Simulation summary

Compound, Space group, Functional, Result
Zr4SnC2Bi, "P-6m2, hexagonal", r2SCAN, d_NN(Zr–C) 2.32 Å; d_NN(Zr–Sn) 3.11 Å; d_NN(Zr–Bi) 3.14 Å
C12H14CuN4O4, "P21, monoclinic", r2SCAN+rVV10, d_NN(C–H) 1.07 Å; d_NN(C–O) 1.24 Å; d_NN(C–N) 1.33 Å; d_NN(Cu–O) 1.95 Å
MnNiIr2, "I4/mmm, tetragonal", r2SCAN, d_NN(Mn–Ir) 2.62 Å; d_NN(Ni–Ir) 2.62 Å
KLiCe2Se4, "Cmcm, orthorhombic", r2SCAN+rVV10, d_NN(Li–Se) 2.51 Å; d_NN(Ce–Se) 2.94 Å; d_NN(K–Se) 3.33 Å
C8H7N9O8, "P-1, triclinic", r2SCAN+rVV10, d_NN(C–H) 1.08 Å; d_NN(O–N) 1.22 Å; d_NN(C–N) 1.31 Å; N–N nearest-neighbor distance 1.35 Å; C–C nearest-neighbor distance 1.38 Å
Ni4AuZn5, "P4/mmm, tetragonal", r2SCAN, d_NN(Ni–Zn) 2.48 Å; Au–Au nearest-neighbor distance 2.73 Å
Pd4Pt4Ag, "I4/mmm, tetragonal", r2SCAN, Pd–Pd nearest-neighbor distance 2.76 Å; Pt–Pt nearest-neighbor distance 2.76 Å; d_NN(Pd–Ag) 2.78 Å
Ni4CuAl, "P-1, triclinic", r2SCAN, d_NN(Ni–Al) 2.42 Å; Ni–Ni nearest-neighbor distance 2.43 Å; Cu–Cu nearest-neighbor distance 2.45 Å
V3InC2, P63/mmc, r2SCAN, d_NN(V–C) 1.99 Å; d_NN(V–In) 2.92 Å
Hf2ZrIr2CuAl3, "Amm2, orthorhombic", r2SCAN, d_NN(Cu–Al) 2.49 Å; d_NN(Ir–Al) 2.69 Å; d_NN(Hf–Ir) 2.76 Å; d_NN(Zr–Ir) 2.79 Å
Ba6RhAg2As, P21/c, r2SCAN, d_NN(Ba–Rh) 3.06 Å; d_NN(Ba–As) 3.22 Å; d_NN(Ba–Ag) 3.47 Å
Sr2Pt4GaSi3, "P-4m2, tetragonal", r2SCAN, d_NN(Pt–Si) 2.44 Å; d_NN(Pt–Ga) 2.53 Å; d_NN(Sr–Pt) 3.28 Å
Ba2VO4, "P21/c, monoclinic", r2SCAN+U, d_NN(V–O) 1.77 Å; d_NN(Ba–O) 2.59 Å
Na3CeRh2Se6, C2/m, r2SCAN, d_NN(Rh–Se) 2.55 Å; d_NN(Na–Se) 2.82 Å; d_NN(Ce–Se) 2.91 Å
Ti2AuZn6, "Cmmm, orthorhombic", r2SCAN, Zn–Zn nearest-neighbor distance 2.38 Å; d_NN(Au–Zn) 2.56 Å; d_NN(Ti–Zn) 2.78 Å
K2GdP2S7, "C2, monoclinic", r2SCAN+rVV10, d_NN(P–S) 1.99 Å; d_NN(Gd–S) 2.83 Å; d_NN(K–S) 3.16 Å
CsRbCo2Cl8, P-1, r2SCAN+U+rVV10, d_NN(Co–Cl) 2.17 Å; d_NN(Rb–Cl) 3.28 Å; d_NN(Cs–Cl) 3.49 Å
Ra2LaWO6, "R-3m, rhombohedral", r2SCAN+U, d_NN(W–O) 1.99 Å; d_NN(La–O) 2.38 Å; d_NN(Ra–O) 3.07 Å
DyCu3S3, R-3, r2SCAN, d_NN(Cu–S) 2.31 Å; d_NN(Dy–S) 2.74 Å
Y3BBi, "Pm-3m, cubic", r2SCAN+rVV10, d_NN(Y–B) 2.51 Å; d_NN(Y–Bi) 3.55 Å
Cs4IO5, "I4, tetragonal", r2SCAN+rVV10, d_NN(I–O) 1.84 Å; d_NN(Cs–O) 2.94 Å
CuNi2Ti3(PO4)6, "P1, triclinic", r2SCAN+U, d_NN(P–O) 1.48 Å; d_NN(Ti–O) 1.85 Å; d_NN(Cu–O) 1.90 Å; d_NN(Ni–O) 2.05 Å
Bi3CmRu4O14, "R-3m, rhombohedral", r2SCAN, d_NN(Ru–O) 1.99 Å; d_NN(Cm–O) 2.23 Å; d_NN(Bi–O) 2.24 Å
CuNpO2(TeO3)2, "P-1, triclinic", r2SCAN+rVV10, d_NN(Te–O) 1.88 Å; d_NN(Np–O) 1.89 Å; d_NN(Cu–O) 1.92 Å